Computed values

monoclinic HfO₂, complex of the Cu interstitial and Ba substituting for Hf, charge +1, spin 1, about C1 symmetry, nucleus: Ba with 8 O at 2.38 to 3.25 Å, part of the defect, 3.16 Å from the atom with the most spin | hybrid DFT (HSE06) (remark: the isotropic part lacks core polarization) | isotropic ¹³⁷Ba hyperfine coupling a 44.0 MHz | anisotropic ¹³⁷Ba hyperfine parameter b (A∥ = a + 2b) 14.5 MHz